In experiments on CuV2O6 (α, P-1), the Néel temperature is 22.4 K. We ran r²SCAN+U on brannerite-type copper metavanadate in No. 12 and found that its AFM ordering temperature (T_N) is 10 K, its mean-field estimate of the ordering temperature is 14 K, its Θ_CW is -5.3 K, its bandwidth of the spin-wave dispersion is 10 meV, its maximum spin-wave velocity is 4.2 km s⁻¹ and its minimum magnon velocity v_min is 1.7 km s⁻¹. We ran r²SCAN+U on triclinic Cu3Fe4(PO4)6 in No. 2 and found that its distance to the convex hull is 0.0 meV/atom and its calculated density is 4.01 g/cm³. We ran r²SCAN on orthorhombic SmFe2Ga8 in No. 55 and found that its ΔH_f is -0.28 eV per atom. We ran r²SCAN+rVV10 on KTl3In2I6 in C2/m and found that its K 3p orbital occupancy per atom is 6.0, its centroid of the occupied K 3p PDOS (E_VBM = 0) is -13.71 eV, its Tl 6s orbital occupancy per atom is 2.0, its centroid of the occupied Tl 6s PDOS (E_VBM = 0) is -4.62 eV, its Tl 6p orbital occupancy per atom is 0.9 and its In 5s orbital occupancy per atom is 1.9. When cubic Cu4AgBi in No. 216 is calculated with r²SCAN, the ΔH_f is 0.13 eV per atom. When monoclinic Na3CeNp2N6 in No. 12 is calculated with r²SCAN, the Np spin moment magnitude (with SOC) is 1.28 Bohr magnetons. When monoclinic CaV2(HPO4)(PO4)2 in No. 14 is calculated with r²SCAN+U, the a-axis hole effective mass is 7.8 m₀. When CsYbAlSe3 in Cmcm is calculated with r²SCAN+rVV10, the average volume per atom is 30.3 Å3/atom. When PbTi3O7 (P21/m) is measured, the density is 5790 kg/m³ (monoclinic). We ran r²SCAN on monoclinic PbTi3O7 in No. 11 and found that its shear modulus μ is 73.3 GPa, its tensile modulus is 189 GPa, its Poisson ratio is 0.29, its calculated density is 5.74 g/cm³, its incompressibility K is 147 GPa and its universal anisotropy index A^U is 0.36. When Sr2Ir3AgGe4 in P-4m2 is calculated with r²SCAN, the Ir 5d orbital occupancy per atom is 8.2, the occupied Ir 5d band center relative to the Fermi level is -2.75 eV, the Ag 4d orbital occupancy per atom is 9.7, the occupied Ag 4d band center relative to the Fermi level is -5.70 eV, the Ge 4s orbital occupancy per atom is 1.5 and the occupied Ge 4s band center relative to the Fermi level is -9.15 eV. We ran r²SCAN on hexagonal EuCuAs in No. 194 and found that its modulus of the copper nuclear quadrupole coupling e²Qq/h is 44.4 MHz, its highest Cu NQR frequency is 22.2 MHz, its electric field gradient V_zz at As is -4.98 ×10²¹ V/m², its EFG asymmetry parameter η at the As site is 0.00, its modulus of the arsenic nuclear quadrupole coupling e²Qq/h is 37.5 MHz and its highest As NQR frequency is 18.7 MHz. When tetragonal ThCr2Ge2 in No. 139 is calculated with r²SCAN, the λ_dip (reflectance) is 490 nm and the reflectivity at the dip is 45 %. We ran r²SCAN on Ca4ZnAl3 in Pmm2 and found that its plasma frequency is 3.62 eV, its Fermi velocity v_F (rms) is 5.29 ×10⁵ m/s, its product of electrical resistivity ρ and carrier mean free path λ is 22.1 ×10⁻¹⁶ Ω m², its smallest intraband plasma frequency is 1.64 eV, its ħω_p (max) is 5.37 eV and its figure of merit ρλ along the optimal transport axis is 11.8 ×10⁻¹⁶ Ω m². We ran r²SCAN on trigonal Pa2AsN2 in No. 164 and found that its volume-normalised absorption cross-section of a small spherical particle in water over 400–700 nm is 10 μm²/μm³ and its volume-normalised absorption cross-section of a small spherical particle in water over 700–1350 nm is 2.7 μm²/μm³. We ran r²SCAN on HfZrC in C2/m and found that its density of states at the Fermi level is 0.58 per eV per atom. When Rb2ScPu3O12 in C2/m is calculated with r²SCAN+U, the d_NN(Pu–O) is 1.87 Å, the d_NN(Sc–O) is 2.07 Å and the d_NN(Rb–O) is 3.22 Å.